DFT results

DFT (r2SCAN) gives La2AlSi2 in P4/mbm an average interband ε₂ between 800 and 2500 nm of 24.

DFT (r2SCAN) predicts that MgRhIr2B in P4/mmm has an average interband ε₂ between 800 and 2500 nm of 21.

DFT (r2SCAN) predicts that ScTi4Rh5 in No. 123 has an average interband ε₂ between 800 and 2500 nm of 29.

DFT (r2SCAN) predicts that Ca3In2Si4 in No. 12 has an average interband ε₂ between 800 and 2500 nm of 14.